Computed values

compound  symmetry  case  theory  remark  mode frequency (harmonic) [cm-1]
HfO2  Pca2_1  Ti-on-Hf substitution next to an O interstitial, charge +2, at a 3-fold site of O, C1 symmetry, local vibrational mode: the highest of 2, mainly a stretch of O-O  HSE06 at r²SCAN's lattice  its lab check passed, but had no case like this  996